[DFT-r2SCAN] amorphous indium-zinc oxide (5:1 In:Zn), Zn atom (bonded to 5 O; 3.96 Å from the defect) at an O vacancy holding two H (charge +2; as one H on metal and a hydroxyl; the missing O was bonded to 3 In; nearest metals In at 2.0 Å, In at 2.1 Å, In at 2.3 Å, Zn at 3.4 Å and In at 3.6 Å) (remark: such values missed their lab check; a learned potential made the glass; the sign means little, as η is near 1): ⁶⁷Zn quadrupole coupling constant (C_Q) = 20.1 MHz, EFG asymmetry parameter η = 0.96
[DD-r²SCAN] monoclinic ZrO2, Mg substituting for Zr, spin state with total moment 2 μB for defect charge +2 and 1 μB for defect charge +1 (remark: the same atoms are lower as another defect; such values missed their lab check): ħΩ (charge +2, +2/+1 configuration coordinate) = 33 meV, E_rel (q = +1, from the q = +2 geometry) = 1.34 eV, S (q = +1, from the q = +2 geometry) = 32, ħΩ (charge +1, +2/+1 configuration coordinate) = 37 meV, emission bandwidth at 0 K for electron capture by a center of charge +2 = 0.58 eV
[PBEsol ΔSCF on r²SCAN+rVV10 geometries] TMS-functionalized α-cristobalite SiO2(101) with 2.4 O-TMS and 2.4 OH per nm², In atom (bonded to 3 Cl, and to O of the surface) of intact adsorbed InCl3, at a coverage of 0.61/nm² (remark: not checked against measurements; one of several forms of this termination): indium 3d5/2 core-electron binding energy shift (ΔCEBE) from In bonded to 3 Cl in gaseous InCl3 = -2.25 eV
[rev-vdW-DF2] β-Si3N4(0001) with surface densities of 6.0 nm⁻² for NH2 and 6.0 nm⁻² for NH, band of the bend of NH bonded to two Si (the lower in wavenumber of 2 such; 3 modes per cell) at the reacting site before the step N-H* + HfBr4 → N-HfBr3* + HBr, slab model with a cell area of 1.5 nm² (remark: not checked against measurements): IR band intensity per simulation cell (electric field along the surface normal) = 1.1 km/mol
[optB88-vdW//rev-vdW-DF2] Cu(P(CH3)3) adsorbed on Al/Cu-terminated θ-CuAl2(101) (remark: the same calculation in rev-vdW-DF2 missed its lab check): formation energy referenced to solid Cu and gas-phase CH4, PH3 and H2 = -0.16 eV
[rev-vdW-DF2] SiH4* + Cl* → SiH3* + HCl* on Si-terminated NiSi2(111) with a Cl precoverage of 9.5 per nm², periodic surface cell of 1.15 square nanometres (remark: this method missed its lab check on clean surfaces' barriers; the barrier may be too high, as the path starts above the reactants' lowest state; the surface itself rearranges; the layer rearranges into a higher form than its reference, and a lower one may exist; the clean surface's value is doubtful; it binds differently on the clean surface): change in apparent activation energy relative to the clean surface, both measured from the gas phase = 2.69 eV
[r²SCAN with a full core hole] melt-quenched amorphous InGaZnO4 (quench rate 270 K/ps), O atom (neighbours Zn at 1.85 Å (which has 3 O), In at 2.03 Å (4 O), In at 2.22 Å (6 O); 3.19 Å from the defect) at an O vacancy (charge +2; the missing O was bonded to 2 In and 1 Zn; nearest metals Zn at 2.0 Å, In at 2.0 Å, In at 2.6 Å, Ga at 3.1 Å and Ga at 3.2 Å), broadening = 1 eV, energy calibrated to expt. ZnO peak (remark: not checked against measurements; a learned potential made the glass): X-ray absorption cross-section σ at O K-edge peak 1 of 3 = 1.09 Mb, O K-edge XANES peak height (absolute cross section, 2nd of 3 peaks) = 0.72 Mb, O K-edge XAS peak height (absolute cross section, 3rd of 3 peaks) = 0.55 Mb
[r²SCAN on HSE06 geometries] α-Al2O3 (R-3c), interstitial Co, charge 0, spin 1/2, about C1 symmetry, nucleus: O with 4 Al at 1.84 to 1.94 Å, 2.53 Å from the atom with the most spin (remark: this charge is never the stable one): quadrupolar coupling constant χ of oxygen-17 = 2.78 MHz, spin density integrated over the atom's Voronoi cell = -0.030 electrons
[RPBE] Ti_Al substitutional defect at the coincidence-site interface of RuAl(110) and cubic (3C) SiC(111) with Si termination, 1 solute per 1.64 nm², 13:20 surface unit cell match, twist angle 16.1°, SiC strain 0.8% and -1.3% (remark: the same calculation in r2SCAN missed its lab check; an idealized interface, with no sites tried inside the SiC): Rice-Wang strengthening energy per solute atom (positive = strengthening, negative = embrittling), solute remaining on the RuAl surface = 0.02 eV
[DD-r²SCAN] m-HfO2, Fe at an interstitial site, spin state with total moment 3 μB for defect charge +3 and 4 μB for defect charge +2 (remark: a lower electronic state was found; such values missed their lab check): E_rel (q = +3, from the q = +2 geometry) = 1.35 eV, S (q = +3, from the q = +2 geometry) = 26, ħΩ (charge +3, +3/+2 configuration coordinate) = 48 meV, E_rel (q = +2, from the q = +3 geometry) = 1.45 eV, S (q = +2, from the q = +3 geometry) = 30, ħΩ (charge +2, +3/+2 configuration coordinate) = 44 meV
[DFT-r2SCAN] Al2Sc (Fd-3m), freestanding 1.96-nm-thick (111)-oriented thin film, 17-atomic-layer slab, Al-terminated on both sides, unrelaxed spacing of 1.64 Å to the subsurface Sc layer (remark: this method missed its lab check on elements' work functions): work function = 4.36 eV
[DD-r²SCAN] rutile SnO2, Ag substituting for Sn, spin state with total moment 2 μB for defect charge -1 and 1 μB for defect charge -2 (remark: such barriers missed their lab check, and real ones can be far lower): classical barrier to electron trapping by the defect in charge state -1, from configuration-coordinate curves = 0.01 eV, Marcus-theory energy barrier to electron capture, initial charge -1 = 0.01 eV, classical thermal barrier for hole capture from the 1D configuration-coordinate model, starting charge state -2 = 2.04 eV, nonradiative hole capture barrier in the Marcus approximation, charge state -2 before capture = 1.53 eV
[PBEsol ΔSCF on r²SCAN+rVV10 geometries] bare (101) surface of anatase TiO2, surface Ti atom (bonded to 5 O, and to F of the adsorbate; 0.4 Å below the adsorbate-free surface's top heavy atom; one of 2 alike) beside reacted XeF2 (split into Xe (with no bond to the surface) and 2 × F (on Ti)), at a coverage of 0.86/nm² (remark: its lab check passed, but had no case like this; its calibration, in a metal, may not carry over; other products may be lower; less sure, as electrons probably drifted into a level that the hole pulls down; less sure for a transition metal in a compound): Ti 2p3/2 BE (vs. E_vac of the adsorbate-free surface, one-point calibration to experiment) = 463.12 eV
[r²SCAN+rVV10] free-standing Hf0.5Zr0.5O2 slab (parent phase: tetragonal P42/nmc, orientation: (101), cation layers: 6), indexed on a 3.6 × 3.6 × 5.2 Å cell, Hf and Zr in alternate planes, with 2 H2O taken up on each face, doped with 1 Ge for Hf per 45 Å² cell, dopants in the second cation layer at the face with the higher vacuum level before doping (remark: not checked against measurements; sensitive to the arrangement of H; the k-mesh can miss a band edge): IP (face with the higher vacuum level prior to doping) = 7.08 eV, ionization potential, face with the lower vacuum level before doping = 6.83 eV, electron affinity at the face with the higher pre-doping vacuum level = 2.43 eV, χ, face with the lower vacuum level pre-doping = 2.18 eV, computed band-gap energy (counting any surface states) = 4.65 eV
[r²SCAN+rVV10] MeOH adsorbed on fluorinated hexagonal La2O3(0001), with 15.0 F per nm², molecularly adsorbed at 0.83 per nm² (remark: one of several forms of this termination; the surface is metastable, as it has a lower form; a bond of the surface opens): deformation energy of the surface = 0.80 eV, adsorbate contribution to the deformation energy = 0.04 eV, interaction energy of the deformed adsorbate and surface = -1.74 eV, E_ads,nl (nonlocal dispersion part of the adsorption energy) = -0.17 eV, adsorption-induced change in zero-point energy = 0.08 eV, highest harmonic ν̃ of the adsorbate = 3330 cm-1
[PBE0-D3(BJ)//ωB97X-D3(BJ)] homogeneous gas reaction in which MoBr4 and SiH2I2 swap ligands to yield MoBr3I and SiH2BrI (remark: not checked against measurements): activation enthalpy ΔH‡ at 298 K for the triplet pathway from isolated reactants = 52.0 kJ mol⁻¹
[rev-vdW-DF2] SiCl2 on Si-terminated HfSi(210) (b < c < a setting): change in zero-point vibrational energy (ZPVE) upon adsorption = 0.02 eV, Bader charge on the adsorbate (net) = -0.73 e, ΔΦ upon adsorption (1 adsorbate per 1.07 nm²) = 0.14 eV, highest unscaled harmonic adsorbate frequency ω_max = 367 cm-1
[DFT-r2SCAN] ZrSiO4 (I41/amd), vacancy–Al complex (V_O–Al_Si), most favourable atomic arrangement for each defect charge (remark: the supercell may bias an open shell's anisotropy; not checked against measurements): dE_f/dε_∥ ((001) biaxial strain, tension positive, charge state +2, EF = E_VBM) = -94 meV/%, strain derivative of the defect formation energy for uniaxial stress along [100] (tensile strain positive), charge state +2, EF at the VBM, minimum over defect orientations = -66 meV/%, upper limit over orientations of the formation energy vs. tensile strain slope, uniaxial stress along [100], charge +2, Fermi energy at the valence band edge = -24 meV/%
[DFT-r2SCAN] amorphous indium-zinc oxide (2:1 In:Zn), O atom (bonded to 4 In at 2.14 to 2.22 Å), defect-free, melt-quenched sample 8 (remark: such values missed their lab check; a learned potential made the glass): NQCC C_Q for ¹⁷O = 2.03 MHz, EFG asymmetry parameter η = 0.58
[rev-vdW-DF2 on r²SCAN+rVV10 geometries] one Ne atom on free-standing graphene with a divacancy whose 4 rim atoms each carry one H (remark: r2SCAN+rVV10 missed its lab check on the few such cases measured; partly strain, at r2SCAN+rVV10's lattice constant): ΔETS for permeation (vs. free gas) = 3.17 eV, permeation barrier from the physisorbed state = 3.21 eV
[DFT-r2SCAN] amorphous indium-gallium oxide (2:1 In:Ga), In atom (bonded to 6 O at 2.13 to 2.24 Å), defect-free, melt-quenched sample 5 (remark: such values missed their lab check, which had only other elements; a learned potential made the glass): quadrupole coupling constant C_Q of ¹¹⁵In = -153 MHz, EFG asymmetry parameter η = 0.27
[HSE06 (partly with r²SCAN force constants) + T-matrix and Boltzmann transport] InAs, Co substituting for In, charge state -1, 3 unpaired electrons, free-carrier scattering neglected, defect concentration 1 × 10²⁰ cm⁻³ (remark: the same calculation in r2SCAN missed its lab check on dopants that give free carriers; the defect's scattering is probably a little low; leaves out scattering by the defect's spin or reorientation): mean phonon-defect scattering rate at 0.5 THz (force-constant perturbation only) = 0.028 ns⁻¹, mean phonon-defect scattering rate at 1 THz (force-constant perturbation only) = 0.59 ns⁻¹, mean phonon-defect scattering rate at 1.5 THz (force-constant perturbation only) = 6.9 ns⁻¹, mean phonon-defect scattering rate at 2 THz (force-constant perturbation only) = 24 ns⁻¹
[RPBE on rescaled r²SCAN geometries] Ta2N (P-3m1), freestanding NW (wire axis ∥ [2-1-10], D = 1.15 nm), 24 atoms/cell, cell formula Ta16N8, 300 K, I ∥ wire axis (remark: not checked against measurements): ballistic Landauer conductance at μ − EF = -0.2 eV = 5.47 G₀, ballistic Landauer conductance at μ − EF = -0.1 eV = 5.95 G₀, ballistic Landauer conductance at μ − EF = +0.1 eV = 5.55 G₀, ballistic Landauer conductance at μ − EF = +0.2 eV = 6.85 G₀
[PBEsol on r²SCAN+rVV10 geometries] wurtzite-phase Al0.67Sc0.33N(0001) layer between two molybdenum (110) contacts held at the same potential, 8 cation planes thick, ordered alloy with zigzag chains of the rarer cation, bcc Mo strained to fit the film, abrupt single-domain model, with 1/3 N removed for each outermost cation at its top interface (remark: not checked against measurements): Δ[(φn,top + φn,bottom)/2] between polarization states (up − down) = -0.09 eV, energy asymmetry between the polar states, E(Pup) − E(P_down) = 0.38 J/m2
[HSE06 on r²SCAN geometries] amorphous indium-gallium oxide (1:1 In:Ga), O atom (bonded to 2 In and 2 Ga at 1.97 to 2.28 Å), defect-free, melt-quenched sample 7 (remark: such values missed their lab check; a learned potential made the glass): NQCC C_Q for ¹⁷O = -3.61 MHz
[DFT-r2SCAN] InP, Mo substituting for In, most favourable atomic arrangement for each defect charge (remark: the spin is unsure): defect relaxation volume for q = 0 = -10.1 Å3, formation energy sensitivity to equibiaxial tensile strain in the (001) plane for the defect with charge 0, ∂E_form/∂ε = 39 meV/%, slope of defect formation energy vs. axial tensile strain, uniaxial stress in the [110] direction, q = 0 = 19 meV/%
[DD-PBE0] H at an interstitial site in amorphous In-Ga-Zn oxide (In:Ga:Zn = 2:1:2 at. ratio), 161-atom model no. 6, EF = E_CBM, chemical potential from ½H2 (remark: a learned potential made the glass; the activation energy is too high, to judge by measurements): sum of the lowest formation energy and the long-range migration barrier, charge +1 = 0.52 eV
[RPBE//r²SCAN+rVV10] Cl/Rh(100) with 3.5 Cl atoms nm⁻² adsorbed on the originally clean surface, reaction HCl(g) → Cl(surface) + 1/2 H2(g), in-plane supercell area: 1.15 nm2 (remark: r2SCAN+rVV10 missed its lab check): integral reaction energy at this coverage, averaged from zero coverage = -0.90 eV
[rev-vdW-DF2 on r²SCAN+rVV10 geometries] lone lead atom on a free-standing one-layer 1T-HfSe2 membrane with two Se vacancies, one in each face and as near each other as possible (remark: the same calculation in r2SCAN+rVV10 missed its lab check; may not be converged; the empty opening is metastable): transition-state energy for penetration relative to the free atom = -2.31 eV, relative energy of the pass-through transition state (zero: adatom on pristine sheet) = -0.13 eV
[PBEsol on r²SCAN+rVV10 geometries] short-circuited Ru(0001)/Hf0.5Zr0.5O2(111)/Ru(0001) capacitor with a polar Pca2_1 film, 6 cation planes thick, ordered alloy, hcp Ru strained to fit the film, abrupt single-domain model, polarization counted from cubic fluorite, with Sc in place of all the outermost cations and 1/2 O removed for each outermost cation at its top interface (remark: not checked against measurements): Δ[(φn,top + φn,bottom)/2] between polarization states (up − down) = -0.10 eV, energy asymmetry between the polar states, E(Pup) − E(P_down) = -0.08 J/m2
[G0W0@ωB97X-D3(BJ)//ωB97X-D3(BJ)] gaseous WO2(OH)(OtBu), name: (tert-butoxo)(hydroxo)dioxotungsten (remark: not checked against measurements): electron binding energy of occupied level 13, numbered downward from the highest with degenerate levels taken together = 16.1 eV, electron binding energy of occupied level 14, numbered downward from the highest with degenerate levels taken together = 16.8 eV, electron binding energy of occupied level 15, numbered downward from the highest with degenerate levels taken together = 18.0 eV, electron binding energy of occupied level 16, numbered downward from the highest with degenerate levels taken together = 19.2 eV, electron binding energy of occupied level 17, numbered downward from the highest with degenerate levels taken together = 23.0 eV, electron binding energy of occupied level 18, numbered downward from the highest with degenerate levels taken together = 25.5 eV
[r²SCAN ΔSCF on HSE06 geometries] non-crystalline HfO2 layer over a non-crystalline InGaZnO4 underlayer, Hf atom (bonded to 5 O at 1.94 to 2.12 Å; 2.4 Å from the defect's centre; 1.2 Å into the amorphous HfO2 from the interface) at an O vacancy (charge +2; 1.8 Å into the amorphous HfO2 from the interface) in a stack (remark: atoms' shifts narrowly missed their lab check; one small model of the interface; the frozen core made Hf's shifts 21% too large in test molecules): Hf 4f core-electron binding energy shift (ΔCEBE), zeroed at the interior average of the amorphous HfO2 film without the defect = 0.59 eV